Simulation summary

With r²SCAN+rVV10, we obtain for the etch step (*C)SiH3 + *Si-H → *C-*Si + SiH4(g), where the two that stay were already bonded before the step (SiH4 leaving, with a neighbour's H; once the site has reacted with 2 H2) on 4H-SiC(0001) surface with each topmost Si atom terminated by one H atom (computational cell spanning 0.98 nm² in the surface plane) (remark: on the hexagonally stacked one of this polytype's two terraces; charges from the smooth valence density) a Bader charge of the reacting C atom at the transition state of -2.65 e and a Bader charge of the reacting H atom at the transition state of -0.74 e.